First-principles data

When ring ligand loss from adsorbed Ni(cyclo[CCHCHCHCH])(CH2CHCH2) to give Ni(CH2CHCH2)* and cyclo[CCHCHCHCH]* on the Al termination of NiAl(100) is calculated with rev-vdW-DF2 (remark: the saddle has no imaginary mode on a rigid slab; close to its periodic image, so may depend on the cell's size), the length of the breaking Ni-C bond in the transition state is 2.79 angstrom, the net Bader charge on the adsorbate in the activated complex is -3.26 e and the ZPE(TS) − ZPE(reactant state) is -0.01 eV.